DFT results

Task: estimate the r2SCAN+D3(BJ) result for Hf3SSe2Te3 (#156) (-3% biaxial strain in the (0001) plane).
Answer: lowest optical phonon at the zone centre (negative if imaginary) 17.78 cm⁻¹

Q: What does PET-MAD-S 1.6+D3(BJ) (machine-learned potential) give for Zn6Te5S (Cm) (+2% biaxial strain in the (001) plane, other dimensions held)?
A: The lowest optical phonon at the zone centre (negative if imaginary) is 40.51 cm⁻¹.

Q: What does DFT-PBEsol give for TaNb2W3 (Amm2)?
A: The lowest optical phonon at the zone centre (negative if imaginary) is 147.2 cm⁻¹, the electron-phonon coupling constant λ is 0.296 and the electrons' mean free path at 300 K is 13.21 nm.

Task: estimate the DFT-HSE06 result for RbScO2 (#194) (at 6 GPa).
Answer: lowest optical phonon at the zone centre (negative if imaginary) 76.25 cm⁻¹

Task: estimate the DFT-HSE06 result for TiTa2C2 (#71).
Answer: lowest optical phonon at the zone centre (negative if imaginary) 164.5 cm⁻¹

Q: What does PET-OMat-S (machine-learned potential) give for LaIrAu (P-6m2)?
A: The lowest optical phonon at the zone centre (negative if imaginary) is 70.01 cm⁻¹.

Q: What does DFT-PBEsol give for Nb4ZnAlN2 (#187)?
A: The lowest optical phonon at the zone centre (negative if imaginary) is 75.96 cm⁻¹, the resistivity from phonons at 300 K (in the basal plane) is 32.98 μΩ cm, the resistivity from phonons at 300 K (along c) is 70.26 μΩ cm, the electron-phonon coupling constant λ is 0.565 and the electrons' mean free path at 300 K is 3.731 nm.

Task: estimate the DFT-r2SCAN result for Sc4NbTe4 (#12) (on the lattice of Sc4SbTe4).
Answer: lowest optical phonon at the zone centre (negative if imaginary) 41.80 cm⁻¹

Q: What does DFT-PBEsol give for MgCdTe2 (Pmc21)?
A: The lowest optical phonon at the zone centre (negative if imaginary) is 27.11 cm⁻¹, the mean lattice thermal conductivity at 300 K is 3.873 W/(m K) and the mean lattice thermal conductivity at 300 K with a single isotope of each element is 3.936 W/(m K).

Q: What does DFT-HSE06 give for RbLiSnCl6 (#149) (+0.8% biaxial strain in the (0001) plane)?
A: The lowest optical phonon at the zone centre (negative if imaginary) is 45.42 cm⁻¹.

Task: estimate the DFT-r2SCAN result for Ti4N5 (#87).
Answer: lowest optical phonon at the zone centre (negative if imaginary) 89.08 cm⁻¹

Q: What does DFT-PBEsol give for InAl3N3As (#160) (+1.5% biaxial strain in the (0001) plane)?
A: The lowest optical phonon at the zone centre (negative if imaginary) is 72.01 cm⁻¹.

Q: What does DFT-HSE06 give for rock-salt cadmium sulfide (#225) (-0.5% biaxial strain in the (110) plane)?
A: The lowest optical phonon at the zone centre (negative if imaginary) is 126.7 cm⁻¹.

Q: What does HISS give for Zr2MoAu (Fm-3m) (+2% biaxial strain in the (001) plane)?
A: The lowest optical phonon at the zone centre (negative if imaginary) is 123.8 cm⁻¹.

Q: What does MACE-MPA-0 (machine-learned potential) give for TiIn (#123) (on the lattice of MnIn)?
A: The lowest optical phonon at the zone centre (negative if imaginary) is 187.4 cm⁻¹.

Q: What does DFT-r2SCAN give for Nb10AgAu (#12)?
A: The lowest optical phonon at the zone centre (negative if imaginary) is 27.25 cm⁻¹.

Task: estimate the PET-MAD-S 1.6 (machine-learned potential) result for ScNb5 (#65).
Answer: lowest optical phonon at the zone centre (negative if imaginary) 109.5 cm⁻¹

Task: estimate the PET-MAD-S 1.6 (machine-learned potential) result for Mg2KGaS4 (#121).
Answer: lowest optical phonon at the zone centre (negative if imaginary) 97.53 cm⁻¹

Q: What does MACE-MPA-0 (machine-learned potential) give for L12 ZrPt3 (#221) (-1.5% biaxial strain in the (001) plane)?
A: The lowest optical phonon at the zone centre (negative if imaginary) is 108.6 cm⁻¹.

Q: What does HISS give for RhPdAs (#129)?
A: The lowest optical phonon at the zone centre (negative if imaginary) is 58.96 cm⁻¹.

Task: estimate the DFT-HSE06 result for Pd2In3 (#164).
Answer: lowest optical phonon at the zone centre (negative if imaginary) 89.20 cm⁻¹

Q: What does DFT-r2SCAN give for wolframite indium tantalate (#13) (+2.25% shear strain between [100] and [010])?
A: The lowest optical phonon at the zone centre (negative if imaginary) is 108.1 cm⁻¹, the mean electronic relative permittivity is 4.490 and the long-wavelength refractive index (mean over directions) is 2.119.

Task: estimate the rev-vdW-DF2 result for ruthenium tetroxide (#15) (at 6 GPa).
Answer: lowest optical phonon at the zone centre (negative if imaginary) 79.73 cm⁻¹

Q: What does PET-OMat-S (machine-learned potential) give for CaNiZnAl2 (#107)?
A: The lowest optical phonon at the zone centre (negative if imaginary) is 123.8 cm⁻¹.